First-principles data

crystal, space group, case, method, remark, result
tetragonal IrFe5, P4/mmm, -, r²SCAN, -, cell length a 2.913 Å; c-axis lattice parameter 8.738 Å; D_calc 10.56 g/cm^3; average nearest-neighbour interatomic distance 2.509 Å; shortest interatomic contact 2.492 Å
Ir2Zn2B, P4/mbm, "(100) surface, 5.7 Å film", r²SCAN, -, electron work function 4.48 eV
cubic PtCoBa2O6, Fm-3m, "Zn_Co, 1 in 4", r²SCAN, not the ground state, density of states within about 0.4 eV of the Fermi energy 0.436 states/eV per atom; spin polarization near EF -81.14 %; total spin moment ms of the cell 17 Bohr magnetons; largest atomic spin magnetic moment 2.946 Bohr magnetons
triclinic Sn4Au2Cu, P-1, -, GGA-PBEsol, -, theoretical band gap 0.00 eV
trigonal AgCo2, P-3m1, "(10-11)-oriented surface, 6.7 Å film", GGA-PBEsol, -, surface energy per unit area 1.67 J/m2
orthorhombic SnPtSe, Pca2_1, -, GGA-PBEsol, doubtful: the gap is so narrow that the bands may be inverted, directionally averaged hole effective mass (harmonic mean) 0.353 m_e
orthorhombic perovskite NbKO3, -, "neutral O_i, 30-atom cell, from the pure elements", r²SCAN, -, ΔEf 1.69 eV
trigonal Al3GaN3As, P3m1, "neutral V_N (next to 1 Al and 3 Ga), 32-atom cell", GGA-PBEsol, -, density of states within about 0.4 eV of the Fermi energy 0.167 states/eV per atom
IrV2C, -, "(11-20) thin film, about 7 Å thick (on the ordered crystal's own axes), with Ru for the outermost Ir", PBEsol+DMFT, -, largest persistent d-electron local moment in the paramagnet 0.328 Bohr magnetons; largest equal-time local magnetic moment of any d shell 1.865 Bohr magnetons; QP mass enhancement 1.233
tetragonal SnZn4La2Ge3, P-4m2, "neutral Sn_Ge (4-fold site), 30-atom cell", AM05, -, density of states within about 0.4 eV of the Fermi energy 0.410 states/eV per atom
tetragonal Ag2LaO4, I4_1/a, "neutral O_i, 28-atom cell, from the pure elements", GGA-PBEsol, -, ΔEf 3.30 eV
rhombohedral GaZr2C, R3m, -, HSE, -, density of states within about 0.4 eV of the Fermi energy 0.275 states/eV per atom